We ran rev-vdW-DF2 on MoOI3(ads) on Mo3Si(110) with Si termination and found that its maximum Mo-I bond length within the adsorbate is 3.21 Å and its intra-adsorbate Mo–O bond length is 2.12 Å.